Simulation summary

HSE06-D3(BJ)//r²SCAN+rVV10 predicts that the etch step (*Si)SiI3 + HCl(g) → *SiH + SiI3Cl(g) (HCl breaking the last Si-Si back bond) on H-Si(111) surface with each top Si atom singly terminated (simulation cell of 1.15 nm²) (remark: not checked against measurements) has an adsorption energy before reaction (negative if bound) of -0.27 eV, a reaction energy (from the separated reactants to the separated products) of 0.05 eV, a reaction energy (from the separated reactants to the adsorbed products, before desorption) of -0.54 eV and a desorption energy of the gaseous product of 0.59 eV.
RPBE//r²SCAN+rVV10 gives the etch step (*CH2)2(*O)SiF + H(g) → (*CH2)(*O)SiF• + *CH3 (H• breaking the Si-C back bond, from the C side; CH2 in place of two of the site's O neighbours) on α-cristobalite SiO2(101) with 4.9 single Si-OH groups per nm² (surface area of 1.63 nm² per cell) (remark: not checked against measurements) an adsorption energy before reaction (negative if bound) of 0.08 eV.